Computed values

crystal; symmetry; functional; remark; ΔE_mix vs. Fm-3m AgBr and Fm-3m KBr [meV per atom]
KAgBr2; P4/mmm, no. 123; PET-OMAD-S (machine-learned potential); doubtful: the cell and its end members may not have kept one structure; 99.56